Computed values

famatinite-type Cu$_{3}$SbSe$_{4}$ was studied in HSE06 hybrid DFT, where its mean density of states in a window of roughly ±0.4 eV centred on E$_{F}$ equals 0.135 states/eV per atom.
Within r²SCAN+SOC, a neutral Ca-site vacancy in Ca$_{3}$Ru$_{4}$Ga$_{4}$ in I$\bar{4}$3m, cubic (supercell size: 33 atoms) is found to have a mean density of states in a window of roughly ±0.4 eV centred on E$_{F}$ of 0.681 states/eV per atom.
A Ti substitutional on Al in Cr3Si-type Mo$_{3}$Al (1 of 8 replaced) was studied in r²SCAN+rVV10, where its mean density of states in a window of roughly ±0.4 eV centred on E$_{F}$ equals 0.441 states/eV per atom.
Within DFT (PBEsol), Mg$_{4}$ZnHg$_{3}$F$_{8}$ in R$\bar{3}$m, rhombohedral is found to have a mean density of states in a window of roughly ±0.4 eV centred on E$_{F}$ of 0.107 states/eV per atom, a stiffness matrix element C11 of 76.78 GPa, a stiffness matrix element C12 of 18.14 GPa, a stiffness matrix element C13 of 4.69 GPa, a stiffness matrix element C33 of 7.44 GPa and a stiffness matrix element C44 of 0.17 GPa.
Within r2SCAN meta-GGA, TaMo10 in C2/m is found to have a mean density of states in a window of roughly ±0.4 eV centred on E$_{F}$ of 0.547 states/eV per atom.
Within DFT-LDA, a neutral Ir-site vacancy in BaIr$_{4}$Ge$_{6}$ in I$\bar{4}$2m, tetragonal (supercell size: 33 atoms) is found to have a mean density of states in a window of roughly ±0.4 eV centred on E$_{F}$ of 0.320 states/eV per atom.
A neutral Nb vacancy (site 2 of 2) in Nb3W4Mo in P4/mmm (32-atom cell) was studied in DFT (PBEsol), where its mean density of states in a window of roughly ±0.4 eV centred on E$_{F}$ equals 0.635 states/eV per atom.
Neutral antisite Ti on the Rh sublattice in TiRhP in P31m, trigonal (supercell size: 27 atoms) was studied in optB88-vdW, where its mean density of states in a window of roughly ±0.4 eV centred on E$_{F}$ equals 0.689 states/eV per atom.
Ba$_{4}$Pb$_{2}$Bi$_{5}$ in P2/m, monoclinic was studied in r2SCAN meta-GGA, where its mean density of states in a window of roughly ±0.4 eV centred on E$_{F}$ equals 0.469 states/eV per atom.
Within DFT (PBEsol), a neutral vanadium-site vacancy (site 4 of 5) in V$_{11}$Fe in C2/m, monoclinic (supercell size: 24 atoms) is found to have a mean density of states in a window of roughly ±0.4 eV centred on E$_{F}$ of 1.379 states/eV per atom.
Within r²SCAN+D3(BJ)-ATM, an In substitutional on Al in V$_{6}$MoAl in Pm$\bar{3}$, cubic (1 of 4 replaced) is found to have a mean density of states in a window of roughly ±0.4 eV centred on E$_{F}$ of 0.989 states/eV per atom.
Within optB86b-vdW, NbRhPtPd in I$\bar{4}$m2, tetragonal is found to have a mean density of states in a window of roughly ±0.4 eV centred on E$_{F}$ of 0.713 states/eV per atom.